{"compound": "Sc2Ga2InN5", "space_group": "Immm", "method": "r²SCAN", "remark": "doubtful: the cell and its end members may not have kept one structure", "alloy formation enthalpy from the Immm parent compounds Sc4InN5 and Ga4InN5 [meV per atom]": 38.78}